First-principles data

At the HSE06+D3(BJ) level, TiSnPtS6 (R3, rhombohedral) shows a lowest optical phonon frequency at Γ (imaginary shown as negative) of -44.15 cm⁻¹.
At the PBEsol level, corundum-type vanadium sesquioxide (R-3c, rhombohedral) (ε_biax = -2.4% in the (10-10) plane) (remark: doubtful) shows a lowest optical phonon frequency at Γ (imaginary shown as negative) of 207.8 cm⁻¹.
According to HSEsol, iron disilicide (P4/mmm, tetragonal) (uniaxial strain ∥ [001]: -2%) has a lowest optical phonon frequency at Γ (imaginary shown as negative) of 237.3 cm⁻¹.
According to rVV10, PtS2Cl6 (P-1, triclinic) (external pressure of 4 GPa) has a lowest optical phonon frequency at Γ (imaginary shown as negative) of 68.54 cm⁻¹.
At the HSE06 level, K5H4F (R-3m, rhombohedral) ([0001], [11-20] shear strain component = +3.6%) shows a lowest optical phonon frequency at Γ (imaginary shown as negative) of 47.72 cm⁻¹.
At the HSE06 level, Sr6Ca2N4Se (R3m) (+1.6% biaxial strain in the (0001) plane) shows a lowest optical phonon frequency at Γ (imaginary shown as negative) of 65.28 cm⁻¹.
According to PBEsol, aluminum monoxycarbide (I-42d, tetragonal) has a lowest optical phonon frequency at Γ (imaginary shown as negative) of 264.3 cm⁻¹, an average high-frequency dielectric constant of 5.706, a lattice thermal conductivity (κxx + κyy + κzz)/3 at room temperature of 44.11 W/(m·K), a κL perpendicular to c at room temperature of 41.55 W/(m·K), a κL along the c axis at room temperature of 49.24 W/(m·K) and an average lattice thermal conductivity of the isotopically pure crystal at room temperature of 44.18 W/(m·K).
According to vdW-DF2, CsRbAg2S2 (P4mm, tetragonal) has a lowest optical phonon frequency at Γ (imaginary shown as negative) of 22.92 cm⁻¹.